Simulation summary

r²SCAN+rVV10 gives AlMe2Cl adsorbed on bare Nb(110) (coverage 0.81 per nm², intact) (remark: at best metastable, as a reacted form is lower in r2SCAN+rVV10) a shortest bond length between an Al atom of the adsorbate and an Nb atom of the surface of 2.79 Å, a shortest bond length between an C atom of the adsorbate and an Nb atom of the surface of 2.54 Å, a shortest bond length between an Cl atom of the adsorbate and an Nb atom of the surface of 2.50 Å, a shortest bond length between an H atom of the adsorbate and an Nb atom of the surface of 2.19 Å, a largest change in aluminum-chlorine bond length on adsorption of 0.249 Å and a largest change in aluminum-carbon bond length on adsorption of 0.110 Å.